Task: estimate the LAK on r²SCAN geometries result for an O atom (bonded to 2 In and 2 Zn; 2.56 Å from the defect) at interstitial H (charge -1; as a hydroxyl; nearest metals Zn at 2.5 Å, Zn at 2.6 Å, Zn at 2.7 Å, Zn at 2.7 Å and In at 2.9 Å) in amorphous In-Zn oxide (In:Zn = 1:3) (remark: such values missed their lab check; a learned potential made the glass; it may ionize in a larger cell; metals trap two of the electrons, and in HSE06 such forms are almost never as stable as charge +1; includes a lasting rearrangement of the glass).
Answer: nuclear quadrupole coupling constant C_Q of ¹⁷O -2.80 MHz

Q: What does r²SCAN+rVV10 give for AlN (wurtzite, overall cation-site occupancy: Mg 25%, Zr 25%, dopants only in every other basal plane) (variable-cell relaxation to zero stress, Al₂₄Mg₁₂Zr₁₂N₄₈ supercell)?
A: The longitudinal wave velocity along the c axis at constant electric displacement is 7.83 km s⁻¹.

Task: estimate the DD-r²SCAN result for a complex of As-site S and an As-site vacancy in GaAs (gallium arsenide) (N↑ − N↓ equivalent to 1 μB at q = +1 and 0 μB at q = 0) (remark: one charge is never the lowest (negative U); from an extrapolated curve; such values missed their lab check).
Answer: relaxation energy in charge state +1, from the equilibrium geometry of charge state 0 0.46 eV

Q: What does BEEF-vdW on rev-vdW-DF2 geometries give for an ordered monolayer of the phosphonic acid C4H11O3P (R-PO(OH)2 → RPO3* + H2, R = butyl) on clean Cu(111) single-crystal surface (surface density 5.21 molecules per nm², 2 in each cell) (remark: not checked against measurements; the molecules pull a cation off the surface, and may etch it)?
A: The ΔE_rxn per molecule (vs uncoated surface + gas, negative if favourable) is -0.09 eV.

Q: What does r²SCAN+rVV10 give for a surface O atom (bonded to 2 H and 2 La; donating an H bond to O; 0.2 Å below the adsorbate-free surface's top heavy atom) beside reacted Cl2 (split into 2 × Cl (on La)) on hydroxylated hexagonal La2O3(0001), with 10.0 OH per nm² (coverage 0.83 per nm²) (remark: one of several forms of this termination; the surface is metastable, as it has a lower form; other products may be lower)?
A: The smallest bond length d(O–H) is 0.97 Å, the largest bond length d(O–H) is 1.00 Å, the smallest bond length d(O–La) is 2.67 Å, the largest bond length d(O–La) is 2.84 Å and the H···O distance of the donated hydrogen bond is 1.64 Å.

Q: What does rev-vdW-DF2//r²SCAN+rVV10 give for the etch step (*N)SiF3 + HF(g) + HF(g) → *NH + HF(g) + SiF4(g) (HF breaking the last Si-N back bond, with a second HF as the proton's relay; once the site has reacted with 2 HF; the site also has a dative bond to *NH2) on β-Si3N4(10-10) with 4.5 NH2 and 4.5 NH per nm² (1.32 nm² cell) (remark: not checked against measurements)?
A: The overall reaction energy (isolated reactants to isolated products) is -0.39 eV.

Task: estimate the transition-state theory with Eckart tunneling on ωB97M-V//ωB97X-D3(BJ) result for the gas-phase proton-transfer reaction AlHCl₂ + H₂ → AlH₂Cl + HCl (remark: this method missed its lab check on rates).
Answer: log10(k∞/cm³ molecule⁻¹ s⁻¹) at 100 °C -31.5, log10(k∞/cm³ molecule⁻¹ s⁻¹) at 200 °C -27.3, log10(k∞/cm³ molecule⁻¹ s⁻¹) at 300 °C -24.5 and log10(k∞/cm³ molecule⁻¹ s⁻¹) at 400 °C -22.5

Q: What does HSE06 on r²SCAN geometries give for an O atom (bonded to 1 In and 2 Ga at 1.85 to 2.23 Å) in amorphous InGaZnO_x (In/Ga/Zn molar ratio 1/2/1) (sample 6, generated by quenching, no defect introduced) (remark: such values missed their lab check; a learned potential made the glass)?
A: The nuclear quadrupole coupling constant C_Q of ¹⁷O is -3.97 MHz.

Task: estimate the HSE06 on r²SCAN geometries result for zinc on the gallium sublattice at the Sb-core 90° Shockley partial dislocation in GaSb (gallium antimonide) (space group F-43m, No. 216) (Burgers vector 1/6⟨112⟩, line along ⟨110⟩, glide plane (111), core structure: glide set, with the double-period reconstruction, one defect per 17.3 Å of line) (remark: not checked against measurements; an electronic state is unsure).
Answer: ground-state charge of the core-segregated defect with EF at the middle of the band gap -1 e and stable q (bulk site, EF − EV = Eg/2) -1 e

Task: estimate the DD-RSH-CAM result for S-site Sn in Ge₄SeS₃ (space group P-1, No. 2) (ordered alloy, Wyckoff position 2i, coordinated by 3 Ge at an average distance of 2.43 Å) (remark: a charge may not be stable).
Answer: trap level Et − Ev (-1/0) 0.90 eV, trap depth Ec − Et (-1/0) 0.67 eV, trap level Et − Ev (-2/-1) 0.93 eV and trap depth Ec − Et (-2/-1) 0.64 eV

Task: estimate the optB88-vdW//rev-vdW-DF2 result for the N₂O* → NO* + N* step on the (0001) facet of Ru precovered with 0.6 p-cymene per nm² (1.59 nm² cell, cymene: p-cymene) (remark: the same calculation in rev-vdW-DF2 missed its lab check on clean surfaces' barriers).
Answer: Ea from the adsorbed reactant 0.08 eV and Ea,rev (from separately adsorbed products) 2.33 eV

Task: estimate the HSE result for a vacancy of Hf next to interstitial H in monoclinic HfO2 (space group P21/c) (net spin 1 μB at charge 0 and 0 μB at charge -1) (remark: such barriers missed their lab check, and real ones can be far lower).
Answer: classical activation energy for electron capture at charge 0, from the CC diagram 1.04 eV and Marcus-theory energy barrier to electron capture, initial charge 0 0.99 eV

Q: What does RPBE-D3//r²SCAN+rVV10 give for GaEt3 adsorbed on fluorinated rutile SnO2(110), with 4.7 terminal F and 4.7 bridging F per nm² (coverage 0.78 per nm², reacted: split into GaC4H10 (on F) and C2H5 (on F), 1 Ga-C bond opened) (remark: not checked against measurements; electrons probably enter the slab's conduction band, so it's sensitive to the cell and method; depends on the slab's thickness; other products may be lower)?
A: The reactive adsorption energy relative to the gas-phase molecule (negative = exothermic) is -2.87 eV.

Q: What does HSE06 ΔSCF on r²SCAN+rVV10 geometries give for a surface O atom (bonded to H and Si, and to Co of the adsorbate; donating an H bond to O; 0.1 Å below the adsorbate-free surface's top heavy atom) beside the adsorbed product of the step O-Co(C5H5)* + H2S → O-Co(SH)* + CpH (earlier: CoCp2 binds at O-H and loses Cp as CpH) on (101)-oriented α-cristobalite SiO₂ with a single-silanol surface concentration of 4.9 × 10¹⁴ cm⁻² (surface coverage 0.61 nm⁻²) (remark: its lab check passed, but had no case like this; the product may have lower forms)?
A: The O 1s binding energy (referenced to the vacuum level of the adsorbate-free surface, calibrated to one measured line) is 539.45 eV and the XPS chemical shift of O 1s from the substrate component is 1.50 eV.

Q: What does optB88-vdW//rev-vdW-DF2 give for the reaction SiH2Cl2* → SiH2Cl* + Cl* on Si-terminated PtSi(011) (axes b < a < c) precovered with 6.3 Cl per nm² (supercell area of 1.58 nm²) (remark: the same calculation in rev-vdW-DF2 missed its lab check on clean surfaces' barriers; the layer rearranges into a higher form than its reference, and a lower one may exist; the surface itself rearranges; the barrier may be too high, as the path starts above the reactants' lowest state)?
A: The Ea,rev (from separately adsorbed products) is 1.68 eV.

Q: What does TASK give for interstitial H near the interface of non-crystalline Al₂O₃ on β-Ga₂O₃(-201) (amorphous Al₂O₃ layer, 4.2 Å away from interface 2, bonded to 1 oxygen when the charge is +1 and to 2 aluminum when it is -1) (remark: one site in one model; one charge is only metastable; the same calculation in HSE06 missed its lab check)?
A: The E(+1/0) − EV(β-Ga₂O₃) is 6.03 eV.

Q: What does rev-vdW-DF2 give for HCHO* dissociation to CH₂* + O* on O/Mo(110) with an initial coverage of 10.7 O atoms/nm² (supercell area of 1.12 nm²) (remark: the layer has a lower arrangement that the search missed)?
A: The dTS(C-O), breaking bond is 1.92 Å, the magnitude of the TS imaginary frequency with the slab atoms held fixed is 518 cm⁻¹, the net QTAIM charge on the adsorbate in the transition state is -1.05 e and the ZPE(TS) − ZPE(reactant state) is -0.07 eV.

Task: estimate the TASK result for a vacancy on a W site near the interface of amorphous HfO₂ on monolayer WS₂ (3.1 Å into the 2D WS₂ monolayer from interface 2, 6 S nearest neighbours) (remark: one site in one model; includes a wider rearrangement of the stack; not converged with the cell's size; a broken-symmetry spin state; the same calculation in HSE06 missed its lab check).
Answer: effective Hubbard correlation energy U of the defect at charge +3 0.57 eV

Q: What does r²SCAN-D4//ωB97X-D3(BJ) give for the oxidative addition reaction Ir(CH₂CHCH₂)(CO)₂ + SiH₂Cl₂ → Ir(CH₂CHCH₂)(SiH₂Cl)Cl(CO)₂ in the gas phase (remark: the same calculation in ωB97M-V missed its lab check on transition metals' reaction enthalpies; the path may end in a higher isomer of the product)?
A: The heat of reaction ΔH at 298 K is -31.9 kJ mol⁻¹.

Q: What does HSE06 + one-dimensional multiphonon theory give for a complex of Al-site Be and a N-site vacancy in AlN (aluminum nitride) (N↑ − N↓ equivalent to 1 μB at q = +1 and 0 μB at q = 0) (remark: such values missed their lab check badly, and real capture can be far faster)?
A: The direct multiphonon-emission cross section for valence-band hole capture at 300 K, q = 0 is 3.3e-17 cm², the direct multiphonon-emission cross section for valence-band hole capture at 150 K, q = 0 is 3.1e-17 cm², the direct multiphonon-emission cross section for valence-band hole capture at 450 K, q = 0 is 4e-17 cm², the nonradiative hole capture coefficient at 300 K, direct multiphonon emission, for a centre initially in charge state 0 is 3.1e-10 cm³/s and the local Arrhenius activation energy of the cross-section for capturing a hole at charge 0, near 300 K is 0.01 eV.

Q: What does HSE give for O vacancy with 2 added H atoms near the amorphous La₂O₃/amorphous SiO₂ interface (z = 0.5 Å into amorphous La₂O₃, with z = 0 at interface 1) (remark: one site in one model; its depth differs with its charge)?
A: The total spin moment in charge state 0 is 0.00 Bohr magnetons.

Task: estimate the LAK on r²SCAN geometries result for an O atom (bonded to 1 In and 3 Zn; 2.57 Å from the defect) at interstitial H (charge -1; as H on metal; nearest metals In at 1.8 Å, In at 1.9 Å, Zn at 2.9 Å, Zn at 3.0 Å and Zn at 3.2 Å) in amorphous In-Zn oxide (In:Zn = 1:1) (remark: such values missed their lab check; a learned potential made the glass; usually not the lowest form at this charge).
Answer: nuclear quadrupole coupling constant C_Q of ¹⁷O 2.70 MHz

Q: What does HSE06 on r²SCAN geometries give for a Ga atom (bonded to 4 O; 2.47 Å from the defect) at interstitial H (charge +1; as a hydroxyl; nearest metals Ga at 2.4 Å, Ga at 2.5 Å, In at 2.5 Å, Ga at 2.7 Å and Ga at 3.3 Å) in amorphous indium-gallium oxide (1:5 In:Ga) (remark: such values missed their lab check; a learned potential made the glass)?
A: The C_Q (e²qQ/h) of ⁷¹Ga is 12.7 MHz.

Q: What does RPBE on r²SCAN geometries give for La diffusing by the vacancy mechanism in MoP (molybdenum phosphide) (space group P-6m2, No. 187) (on the Mo sublattice, in a pair with one Mo vacancy) (remark: not checked against measurements; a structure wasn't relaxed in its final electronic state; a saddle isn't fully relaxed; an upper bound; activation energies built on it missed their lab check)?
A: The migration energy in the (001) plane is 3.82 eV, the upper limit on the migration energy for diffusion in all three dimensions is 5.20 eV and the energy of the highest solute–vacancy exchange transition state above the lowest-energy solute–vacancy pair is 1.17 eV.